First-principles data

When the reaction Ru(CH2CHCHCH2)(CO)3* → Ru(CH2CHCHCH)(CO)3* + H* on Ru(0001) precovered with 7.5 NH per nm² (1.59 nm² cell) is calculated with rev-vdW-DF2 (remark: this method missed its lab check on clean surfaces' barriers; the layer has a lower arrangement that the search missed; it binds differently on the clean surface), the energy of the transition state less that on the clean surface, both relative to the gas is 1.55 eV.
We ran r2SCAN+rVV10//rev-vdW-DF2 on the reaction chd* → cyclo[CH2CHCHCHCHCH]* + H* on Ir(111) precovered with 2.5 Me-amd per nm² (1.61 nm² cell, Me-amd: N,N'-dimethylacetamidinate, chd: 1,3-cyclohexadiene) (remark: the same calculation in rev-vdW-DF2 missed its lab check on clean surfaces' barriers; the clean surface's cell may differ in width) and found that its energy of the transition state less that on the clean surface, both relative to the gas is 1.17 eV.
We ran r2SCAN+rVV10//rev-vdW-DF2 on the surface reaction CH₃CH₂OH(ads) → CH₂CH₂OH(ads) + H(ads) on Rh(111) precovered with 1.9 ethylcyclopentadienyl groups per nm² (surface cell area 1.57 nm²) (remark: the same calculation in rev-vdW-DF2 missed its lab check on clean surfaces' barriers; the slab's lower magnetic state isn't used; it binds differently on the clean surface; the clean surface's cell may differ in width) and found that its energy of the transition state less that on the clean surface, both relative to the gas is 0.40 eV.
We ran RPBE//rev-vdW-DF2 on elimination of one N(CH₃)₂ ligand from surface-bound Mo((CH₃)₃CN)2(N(CH₃)₂)2, leaving Mo((CH₃)₃CN)2(N(CH₃)₂)* and N(CH₃)₂* on Mo(110) with a 14.3 Zn/nm² precoverage (surface cell area 1.75 nm²) (remark: DFT didn't follow the whole path; it binds differently on the clean surface) and found that its energy of the transition state less that on the clean surface, both relative to the gas is 1.90 eV.
We ran rev-vdW-DF2 on the surface reaction TaBr₅* + H* ⟶ TaBr₄* + HBr* over Si-terminated TaSi₂(10-12) with 13.8 nm⁻² of preadsorbed H (surface cell area 1.53 nm²) (remark: this method missed its lab check on clean surfaces' barriers; the barrier may be too high, as the path starts above the reactants' lowest state; the layer rearranges into a higher form than its reference, and a lower one may exist; it binds differently on the clean surface) and found that its energy of the transition state less that on the clean surface, both relative to the gas is 1.55 eV.
We ran r2SCAN+rVV10//rev-vdW-DF2 on the reaction Ta(CH3)3Cl2* → Ta(CH3)3Cl* + Cl* on Al-terminated Al3Ta(110) precovered with 17.2 H per nm² (1.4 nm² cell) (remark: the same calculation in rev-vdW-DF2 missed its lab check on clean surfaces' barriers; the barrier may be too high, as the path starts above the reactants' lowest state; the surface itself rearranges; the layer rearranges into a higher form than its reference, and a lower one may exist; the search may have missed a lower arrangement of the layer; may include a further rebuilding of the surface; it binds differently on the clean surface) and found that its energy of the transition state less that on the clean surface, both relative to the gas is 0.29 eV.